Computed values

Crystal; Space group; Theory; Remark; Result; experiment
Mg2SnSiN4; I-4; PBEsol; -; bulk modulus 152 GPa; -
β-Ge3N4; P63/m; LDA; doubtful: it includes the strain energy of another functional's geometry; formation energy from the elements -0.5 eV per atom; Ge3N4 (phase not stated): formation enthalpy -61.9 kJ/mol, or -0.0917 eV/atom (298 K)